DFT results

formula, space group, functional, result
Co-Ni-Ga compound Co2NiGa3, "P4/mmm, no. 123", PET-OMat-S (machine-learned potential), C44 94.28 GPa; polycrystalline Poisson's ratio ν (Hill average) 0.350; longitudinal sound speed in the polycrystalline material 5.176 km/s; shear sound speed (polycrystalline) 2.484 km/s; elastic-constant Debye temperature T_D 362.0 K
Fe-Ir compound Fe5Ir4, "I4/mmm, no. 139", MACE-MPA-0 (machine-learned potential), C44 145.7 GPa; polycrystalline Poisson's ratio ν (Hill average) 0.273; longitudinal sound speed in the polycrystalline material 4.764 km/s; shear sound speed (polycrystalline) 2.662 km/s; elastic-constant Debye temperature T_D 374.6 K
AlV4C2P, "P-6m2, no. 187", SevenNet-l3i5 (machine-learned potential), C44 80.67 GPa; polycrystalline Poisson's ratio ν (Hill average) 0.334; longitudinal sound speed in the polycrystalline material 7.087 km/s; shear sound speed (polycrystalline) 3.537 km/s; elastic-constant Debye temperature T_D 523.1 K
V-In compound V2In, "I4/mmm, no. 139", PET-OMAD-S (machine-learned potential), C44 88.07 GPa; polycrystalline Poisson's ratio ν (Hill average) 0.284; longitudinal sound speed in the polycrystalline material 5.447 km/s; shear sound speed (polycrystalline) 2.991 km/s; elastic-constant Debye temperature T_D 397.6 K
beryllium monosulfide (BeS), "P-3m1, no. 164", HSE06+D3, C44 3.17 GPa; polycrystalline Poisson's ratio ν (Hill average) 0.274
HgBiAs, R3m, PET-OMAD-S (machine-learned potential), C44 10.81 GPa; polycrystalline Poisson's ratio ν (Hill average) 0.326; longitudinal sound speed in the polycrystalline material 1.967 km/s; shear sound speed (polycrystalline) 0.999 km/s; elastic-constant Debye temperature T_D 110.7 K
La-Y-Ni compound LaY2Ni9, "R-3m, no. 166", MACE-MPA-0 (machine-learned potential), C44 54.67 GPa; polycrystalline Poisson's ratio ν (Hill average) 0.314; longitudinal sound speed in the polycrystalline material 4.923 km/s; shear sound speed (polycrystalline) 2.564 km/s; elastic-constant Debye temperature T_D 347.6 K
chalcopyrite-type BeSiP2, -, MACE-MPA-0+D3(BJ) (machine-learned potential), C44 79.65 GPa; polycrystalline Poisson's ratio ν (Hill average) 0.272; longitudinal sound speed in the polycrystalline material 8.526 km/s; shear sound speed (polycrystalline) 4.773 km/s; elastic-constant Debye temperature T_D 626.5 K